Crystal & Space group & Theory & Remark & Result \\
\hline
tetragonal Ta₄WRu₃ & I4/mmm, tetragonal & r²SCAN & metallic, and in good metals electrons carry most of the heat & electron thermal conductivity ke at 300 K (WF law) 12 W/(m·K); Pugh's ratio B/G 2.60; longitudinal sound velocity 5.06 km s⁻¹; transverse speed of sound 2.55 km s⁻¹; average speed of sound 2.86 km s⁻¹; Debye temperature 338 K; κL,min 0.89 W/(m·K) \\
trigonal KRuInH₆ & P312, trigonal & r2SCAN shifted to the HSE06 gap & - & ordinary index no at 589 nm (E ⊥ c) 2.20; RI at 589 nm (along c) 1.89 \\
Sr2LaTa3O11 & Immm & r²SCAN & - & La quadrupolar coupling constant CQ (absolute value) 47.1 MHz; highest nuclear quadrupole resonance frequency of lanthanum 9.56 MHz \\
Ti3TeSe6 & P-3m1 & r2SCAN+rVV10 & - & DOS(EF) (with SOC) 0.29 per eV per atom \\
monoclinic C₈H₂₄Cl₂N₂O & C2/c, monoclinic & r2SCAN + spin-orbit coupling & - & spin splitting ΔEVB 0.00 meV; α (VB spin splitting) 0.00 eV Å; spin splitting of the conduction band 0.00 meV; CB spin-splitting coefficient α 0.00 eV Å \\
orthorhombic YSc₂Cu₄Si₄ & Immm, orthorhombic & r²SCAN & - & bare conduction-electron plasma energy Ep 3.11 eV; minimum unscreened plasma energy over polarizations 2.43 eV; energy of the lowest-lying plasmon 16.25 eV; total solar absorptance of an opaque surface 50 %; visible light transmittance of a 10 nm film 21 %; hyperbolic window width 0.00 eV \\
monoclinic PuFeAl & C2/m, monoclinic & r²SCAN & - & Drude plasma energy ħΩ_p 2.69 eV; RMS Fermi velocity 2.75 ×10⁵ m/s; ρ0 × λ 21.8 ×10⁻¹⁶ Ω m²; minimum plasma frequency 2.08 eV; ħω_p (max) 3.09 eV; resistivity scaling figure of merit ρλ for the best axis 14.6 ×10⁻¹⁶ Ω m² \\
orthorhombic CaYCuSeS₂ & Cmcm, orthorhombic & r2SCAN shifted to the HSE06 gap & - & theoretical absorption onset relative to the band gap 0.63 eV; optical absorption edge at 10 μm⁻¹ (direct transitions only) 3.79 eV; direct absorption coefficient at 589 nm 0.00 per μm; η_max of an ideal 0.5 μm thick solar cell (direct transitions only) 8.6 % \\